Ag2Pt2AlGa (Pm) was studied in HSE, where its mean density of states in a window of roughly ±0.4 eV centred on EF equals 0.200 states/eV per atom.

Within TM, a Ta dopant on a Hf site (site 1 of 3) in hafnium vanadium sulfide Hf₃VS₈ (No. 10) (1/6 substitution) is found to have a mean density of states in a window of roughly ±0.4 eV centred on EF of 0.339 states/eV per atom, a near-EF spin polarization of 57.64 %, a total spin magnetic moment of the cell of 2.353 μB and a maximum local spin moment of 1.223 μB.